In-site W complexed with added H near the boundary between amorphous Al2O3 and the (001) face of bixbyite In2O3, in the bixbyite In2O3 region, d = 6.6 Å from interface 1 / HSE06 (remark: one site in one model; one charge is only metastable; the passivant doesn't stay bonded at the defect; this method missed its lab check) / position of the +3/+2 defect level above the bixbyite In2O3 valence band maximum: 3.30 eV / position of the +3/+1 defect level above the bixbyite In2O3 valence band maximum: 3.11 eV / position of the +2/+1 defect level above the bixbyite In2O3 valence band maximum: 2.91 eV